At the r²SCAN+rVV10 level, the band of the Ge-H stretch of GeH bonded to three Ge (one mode per cell) at the reacting site before the step I* + H* → HI(g) (at facing atoms of two dimer rows (Ge-I and Ge-H)) on otherwise unpassivated Ge(001)-2×1 surface (2.6 nm² cell) (remark: not checked against measurements; this method's intensities are noisy on Si and Ge, and weak ones by twofold or more) shows an IR band intensity per simulation cell (electric field along the surface normal) of 16 km/mol.
At the optB88-vdW//rev-vdW-DF2 level, the reaction Mo(N(CH3)2)2(NH2)* → Mo(N(CH3)2)2(NH)* + H* on Mo/N-terminated β-Mo2N(001) (remark: the same calculation in rev-vdW-DF2 missed its lab check) shows an ETS − EIS, with the adsorbed reactant as initial state of 1.20 eV.
According to r²SCAN+rVV10, Pca2₁ Hf0.5Zr0.5O2 with 12.5% Y on cation sites, compensated by vacancies on 3.12% of O sites ((001) film at +2% biaxial strain, one quasi-random Hf14Zr14Y4O62 cell) has an effective coordination number (ECN) of O of 3.3 and a mean bond distance of O to its bonded neighbours of 2.155 Å.
According to r2SCAN meta-GGA, indium grain boundary diffusion in fcc copper at the Σ9 (221)[1-10] symmetric tilt GB (remark: this method missed its lab check; may depend on the cell's width) has a vacancy-mediated migration barrier of substitutional In on Cu sites along [11-4], as an In–vacancy pair of 1.29 eV and a migration energy of the In interstitial or interstitialcy along [11-4] of 0.76 eV.
According to r2SCAN meta-GGA, a Ga atom (bonded to 5 O at 1.91 to 1.98 Å) in amorphous phase of In-Ga-Zn-O with 2:2:1 cation stoichiometry (defect-free, quenched sample 4) (remark: such values missed their lab check; a learned potential made the glass) has a nuclear quadrupole coupling constant C_Q of ⁷¹Ga of -14.5 MHz and a ηQ of 0.57.
At the DD-r²SCAN level, the Vac_O-Si_La complex in hexagonal lanthanum(III) oxide [P-3m1, #164] (in its lowest form at each charge) (remark: not checked against measurements) shows a relaxation volume (charge state +1, electron reservoir at the VBM) of -1.1 Å3, a trace of the relaxation volume tensor for q = +1, EF at the CBM of -0.7 Å3, a dE_f/dε_∥ ((001) biaxial strain, tension positive, charge state +1, EF = E_VBM) of 256 meV/%, a minimum ∂E_form/∂ε over orientations, uniaxial tension along [100] with lateral relaxation, charge state +1, Fermi level at Ev of 43 meV/% and a max ∂E_form/∂ε for [100] uniaxial stress, tension positive, maximum taken over orientations, charge state q = +1, εF = VBM of 61 meV/%.
At the LAK on r²SCAN geometries level, a Zn atom (bonded to 4 O at 1.89 to 2.01 Å) in InGaZnO4 in a low-density amorphous state at 5.53 g/cm³ (defect-free, quenched sample 4) (remark: such values missed their lab check; a learned potential made the glass) shows a ⁶⁷Zn quadrupole coupling constant (C_Q) of -19.6 MHz.
According to ωB97M-V//ωB97X-D3(BJ), the gas-phase dissociative ionization e⁻ + TaO(OH)2 → Ta(OH)2 + O⁺ + 2 e⁻ (remark: not checked against measurements; a ground state's spin is unsure) has a reaction threshold energy from thermochemistry at 0 K of 21.43 eV.
According to ωB97M-V/SMD//B3LYP-D4, the wet-etch step in which aqueous HF2⁻ breaks the SiH-Si dimer backbond of the H-capped Si9 cage cut from Si(100) (3 further explicit waters, etchant at 1 mol/L, direct path with no adduct) (remark: this method missed its lab check; a lower path may exist) has an effective activation Gibbs energy at 25 °C (maximum rise above the lowest preceding minimum, reactants included) of 108.2 kJ/mol, a log10 k (Eyring, per bond, k in s⁻¹, 25 °C, 1 M etchant) of -6.2 and a base-10 logarithm of the second-order rate constant per bond in L/(mol·s) from the Eyring equation at 25 °C and infinite dilution of -6.2.
According to scalar-relativistic Hartree-Fock, a neutral Rb atom interacting with a neutral Ru atom in vacuum (lowest electronic state found, relative to the separate atoms) (remark: not checked against measurements) has an interaction potential at an internuclear distance of 2.2 Å of 2.719 eV, an interaction potential at an internuclear distance of 2.4 Å of 1.615 eV and an interaction potential at an internuclear distance of 2.6 Å of 0.970 eV.
At the r²SCAN+rVV10 level, P42/nmc tetragonal Hf0.5Zr0.5O2, Ca on 3.12% of cation sites, compensating O vacancies on 1.56% of O sites (stress-free, one quasi-random Zr16Hf15CaO63 cell) (remark: not checked against measurements) shows a short lattice constant of the pseudocubic cell of 5.075 Å, an intermediate pseudocubic lattice constant of 5.076 Å and a pseudocubic long-axis length of 5.177 Å.
At the DFT (PBEsol) level, GaN, layered hexagonal, buckling suppressed by constraint, Y dopant on 33.3% of cation sites (clamped to the wurtzite phase's (0001) plane at -1% biaxial strain, one quasi-random Ga32Y16N48 cell) (remark: not checked against measurements) shows a lattice constant a of 3.363 Å and a cell length c of 5.313 Å.